Calculated properties

[HSE06+D3(BJ)//r2SCAN+rVV10] Zn adatom on bare InP(110) (remark: the same calculation in r2SCAN+rVV10 missed its lab check on metal adatoms; the adatom is metastable, as it's lower once it enters or rearranges the surface): adsorption energy relative to the free atom (negative = bound) = -1.045 eV
[LAK with a full core hole on r2SCAN geometries] amorphous oxide of Ga and Zn in the atomic ratio 2:1, O atom (neighbours Ga at 1.90 Å (which has 4 O), Ga at 1.94 Å (4 O), Zn at 2.00 Å (4 O); 1.95 Å from the defect) at an O vacancy (charge +2; the missing O was bonded to 2 Ga and 1 Zn; nearest metals Zn at 1.8 Å, Ga at 2.1 Å, Ga at 2.6 Å, Zn at 3.0 Å and Ga at 3.3 Å), 1 eV broadening, energies calibrated against the measured ZnO peak (remark: such values missed their lab check; a learned potential made the glass): E_onset (O K-edge, σ = 0.25 Mb) = 532.39 eV, O K-edge XAS centroid (528–548 eV) = 538.41 eV, photon energy of the 1st of 2 absorption maxima at the oxygen K edge = 533.8 eV, O K-edge NEXAFS peak energy (2nd peak out of 2) = 542.7 eV
[r2SCAN+rVV10] vacancy-compensated Sc-doped Zn0.67Mg0.33O in the layered hexagonal phase, kept flat, with 12.5% Sc and 6.25% vacancies per cation site, 0 GPa, Zn23Mg16Sc6O48 quasirandom supercell, single configuration (remark: not checked against measurements): relative energy with respect to the wurtzite phase = -15.9 meV per formula unit
[HSE06 + transition-state theory with a kT/h prefactor] missing O atom near the interface of amorphous Al2O3 with amorphous SiO2, 0.9 Å into the amorphous SiO2 from interface 1, total charge 0, reaction: Si-Si + H2O → Si-OH + H-Si (remark: one path at one site in one model; an end point may not be fully relaxed; more than one step, with one saddle converged; not checked against measurements): log10 of the ZPE-corrected forward rate constant in s⁻¹ at 125 °C = -10.4, log10 of the ZPE-corrected forward rate constant in s⁻¹ at 400 °C = -0.7
[rev-vdW-DF2] bare (111)-oriented silver surface, ordered monolayer of the alkyne C12H5F17 (R-C≡CH → RCC* + ½ H2, R = 1H,1H,2H,2H-perfluorodecyl), coverage 2.78 molecules nm⁻², 1 per surface cell (remark: this kind of calculation missed its lab check): adlayer thickness from the outermost atom of the uncoated surface to that of the adsorbates, disregarding hydrogen = 12.2 angstrom
[r2SCAN on HSE06 geometries] zinc-blende GaAs (F-43m), Ti_Ga, charge -1, spin 1, about Td symmetry, nucleus: Ti with 4 As at 2.54 Å, part of the defect and with the most spin (remark: transition-metal guests' couplings missed their lab check; the orbital term is left out, and may be large; in a test radical the isotropic part was over 25% off the all-electron value): axial component of the ⁴⁷Ti hyperfine tensor, (A∥ − a_iso)/2 = 0.00 MHz
[DFT (PBEsol)] interstitial O at the Σ3 (111)[1-10] symmetric tilt grain boundary in bcc Mo, one O atom per 0.17 nm² of boundary, pulled along its normal at 0 K with the lateral lattice held, 30-site bicrystal 4.5 Å across at its narrowest with boundaries 14 Å apart, strain counted from the clean bicrystal's length, tension positive (remark: not fully relaxed): tensile stress at 18% strain = 16.3 GPa, tensile stress at 21% strain = 16.9 GPa
[RPBE on rescaled r2SCAN geometries] HfN (Fm-3m), Br trapped at a vacancy of N, Br coordination: 6 Hf + 12 N, vacancy E_f included, Br ref.: HBr with H2 evolved, N ref.: pure element (remark: not checked against measurements): solution energy without ZPE correction = 7.66 eV, zero-point-corrected dissolution energy (zero-point term from r²SCAN) = 7.68 eV
[HSE06 hybrid DFT] alpha-Al2O3 (R-3c), Y_Al-Mg_Al complex, most stable configuration of each charge state (remark: not checked against measurements): charge-state +1 relaxation volume, Fermi level pinned to the valence band edge = 19.1 Å^3, relaxation volume ΔV_rel of the +1 charge state, Fermi energy at the conduction band edge = 27.3 Å^3
[RPBE + transition-state theory with a kT/h prefactor] O dangling bond (backbond to one Si) near the SiO2/strained-Si0.75Ge0.25(110) interface, Si0.75Ge0.25 strained to Si, 5.7 Å into the amorphous SiO2 from interface 1, total charge 0, reaction: O-H + H′2 → O-H′ + HH′ (remark: one path at one site in one model; the same calculation in HSE06 missed its lab check): log10 of the ZPE-corrected forward rate constant in s⁻¹ at 125 °C = -20.2, log10 of the ZPE-corrected forward rate constant in s⁻¹ at 400 °C = -6.4, log10 of the ZPE-corrected reverse rate constant in s⁻¹ at 125 °C = -20.2, log10 of the ZPE-corrected reverse rate constant in s⁻¹ at 400 °C = -6.4
[r2SCAN meta-GGA] an N vacancy near the interface of Si3N4 on the polar faces of Al0.25Ga0.75N, 5.0 Å into the amorphous Si3N4 from interface 1, the metal face, (0001), of Al0.25Ga0.75N against Si3N4, at a site bonded to 3 Si (remark: one site in one model; one charge is only metastable; the glass itself may hold the carrier; includes a wider rearrangement of the stack; its rebonding leaves an atom further out short of a bond; the same calculation in HSE06 missed its lab check): thermodynamic charge transition level ε(+3/+1) referenced to the Al0.25Ga0.75N valence band maximum = 0.50 eV
[PBE0-D3(BJ)/SMD//B3LYP-D4] the aqueous cleavage of the Al-N bond of Al(OH)2(H2O)-NHAl(OH)2(H2O) (a cluster model of AlN) by HBr, 3 further explicit waters, etchant at 1 mol/L, its parts already together, a path on which the metal first binds the new group (remark: this method missed its lab check; the change with temperature is unreliable; the metal has fewer neighbors than in many solids, so may react far more easily than its film; the metal may hold too few waters; ωB97M-V's barriers on metals are below measured ones; forms with a further bridge, which can be much lower, were left out): log10 of the Eyring rate constant per bond (s⁻¹) at 80 °C and 1 M preassociated etchant = 1.6
[LAK on r2SCAN geometries] amorphous indium gallium zinc oxide with an atomic ratio of In:Ga:Zn = 1:1:4, O atom (bonded to 1 Ga and 2 Zn at 1.83 to 1.93 Å), defect-free, melt-quenched sample 6 (remark: such values missed their lab check; a learned potential made the glass): ¹⁷O NMR quadrupolar coupling parameter C_Q = 3.25 MHz
[PBEsol on r2SCAN+rVV10 geometries] ferroelectric Pca2_1 ZrO2(001) film sandwiched between W(110) electrodes under short-circuit conditions, 8 cation planes thick, bcc W strained to fit the film, abrupt single-domain model, polarization counted from cubic fluorite, with 1/2 H added for each outermost cation at its top interface, polarized away from the top interface (remark: not checked against measurements): top-interface n-type SBH change from its stoichiometric value = -0.02 eV
[binary-encounter-Bethe (BEB) theory on G0W0 levels//ωB97X-D3(BJ)] gaseous BeI, name: beryllium monoiodide (remark: not checked against measurements): total cross section for ionization by electron impact at 70 eV = 7.63 Å², total cross section for ionization by electron impact at 100 eV = 6.86 Å², total cross section for ionization by electron impact at 200 eV = 4.87 Å², total cross section for ionization by electron impact at 500 eV = 2.63 Å², total cross section for ionization by electron impact at 1000 eV = 1.55 Å²
[RPBE//r2SCAN+rVV10] amorphous Si3N4 with 4.3 NH2 and 4.3 NH per nm², etch step (*N)2Si(OH)2 + H2O(g) + H2O(g) → (*N)Si(OH)3 + *NH + H2O(g) (H2O breaking the Si-N back bond, with a second H2O as the proton's relay; once the site has reacted with 1 H2O), at the Si that starts bonded to O at 1.65, O at 1.66, N at 1.74 and N at 1.74 Å, whose 1.74 Å bond breaks, 1.16 nm² cell (remark: not checked against measurements; a better way to the gas may need less; its edge-sharing tetrahedra may be unusually reactive; one patch of a glass that a learned potential made; one site of one small amorphous model; the surface is metastable, as it has a lower form): E_des of the gaseous product = 0.02 eV